DFT results

SiGe3 in P3m1 was studied in SevenNet-l3i5 (machine-learned potential), where its ΔHf equals 0.0 eV atom⁻¹.
Within PET-OMat-S (machine-learned potential), Mg3Zn2Cd3Te8 in Pm is found to have a ΔHf of -0.6 eV atom⁻¹.
Within DFT-LDA, GeSc2Se2Te2 in Imm2 (remark: doubtful: it includes the strain energy of another functional's geometry) is found to have a ΔHf of -1.0 eV atom⁻¹.
Within MACE-MPA-0 (machine-learned potential), trigonal Ta2Nb3CN4 in P3m1 is found to have a ΔHf of -0.9 eV atom⁻¹.
Within GGA-PBEsol, Ru2PtCoSi4 in Pm (remark: doubtful: it includes the strain energy of another functional's geometry) is found to have a ΔHf of -0.6 eV atom⁻¹.
orthorhombic lead bismuth niobium oxide Pb2BiNbO6 in Amm2 was studied in SevenNet-0+D3(BJ) (machine-learned potential), where its ΔHf equals -1.7 eV atom⁻¹.
Within r2SCAN meta-GGA, tetragonal vanadium manganese carbide VMn7C2 in P4/mmm (remark: doubtful: it includes the strain energy of another functional's geometry) is found to have a ΔHf of 0.2 eV atom⁻¹.
InGa2N3 in P3m1 was studied in GGA-PBEsol (remark: doubtful: it includes the strain energy of another functional's geometry), where its ΔHf equals -0.3 eV atom⁻¹.
Within GGA-PBE, SmFe6As3P in P-6m2 is found to have a ΔHf of -0.4 eV atom⁻¹.
orthorhombic SrPbBiTaO6 in Amm2 (Amm2 order with 0% unlike pairs) was studied in GGA-PBE (remark: doubtful: it includes the strain energy of another functional's geometry), where its ΔHf equals -2.0 eV atom⁻¹.
Within GGA-PBE, HfTiSbP in P3m1 (P3m1 order with 25% unlike pairs) is found to have a ΔHf of -1.0 eV atom⁻¹.
trigonal Hf3S4Se2 in P-3m1 (P-3m1 order with 33% unlike pairs) was studied in r²SCAN+rVV10 (remark: doubtful: it includes the strain energy of another functional's geometry), where its ΔHf equals -1.8 eV atom⁻¹.
monoclinic In4Te2SeS in Cm was studied in DFT-LDA (remark: doubtful: it includes the strain energy of another functional's geometry), where its ΔHf equals -0.3 eV atom⁻¹.
tetragonal Bi2Sr2MgCu2O8 in I4/mmm was studied in PBE+D3(BJ), where its ΔHf equals -1.6 eV atom⁻¹.
rhombohedral yttrium gallium aluminum nitride Y2Ga2AlN5 in R-3m was studied in MACE-MPA-0+D3(BJ) (machine-learned potential), where its ΔHf equals -1.0 eV atom⁻¹.
ZrTiSe4 in Cmmm was studied in MACE-MPA-0 (machine-learned potential), where its ΔHf equals -1.1 eV atom⁻¹.
Within WC, defect chalcopyrite CdIn2Te4 is found to have a ΔHf of -0.3 eV atom⁻¹.
Within r2SCAN meta-GGA, trigonal indium gallium nitride InGaN2 in P3m1 is found to have a ΔHf of -0.3 eV atom⁻¹.
orthorhombic intermetallic RuRhPtNi in Pmmm was studied in vdW-DF-cx, where its ΔHf equals 0.1 eV atom⁻¹.
trigonal yttrium scandium aluminum nitride YScAlN3 in P3m1 was studied in PET-OMat-S (machine-learned potential), where its ΔHf equals -1.5 eV atom⁻¹.
Within TPSS, cubic barium strontium zirconium oxide BaSrZr2O6 in Fm-3m (remark: doubtful: it includes the strain energy of another functional's geometry) is found to have a ΔHf of -3.3 eV atom⁻¹.
Within SevenNet-l3i5 (machine-learned potential), trigonal CrWCN in P3m1 is found to have a ΔHf of -0.2 eV atom⁻¹.
Within MACE-MPA-0 (machine-learned potential), tetragonal zirconium hafnium oxide ZrHfO4 in P4/mmm is found to have a ΔHf of -3.6 eV atom⁻¹.
orthorhombic GeSi8C in Imm2 was studied in PBE+D3(BJ) (remark: doubtful: it includes the strain energy of another functional's geometry), where its ΔHf equals 0.2 eV atom⁻¹.